Within DFT (r2SCAN), Cl on C's site next to P on Si's site in 4H-SiC in P63mc (4H polytype, charge +1, Cs symmetry) is found to have an average distance between the defect P atom and 3 neighboring C atoms of 1.810 Å and a net spin magnetic moment of 1 μ_B.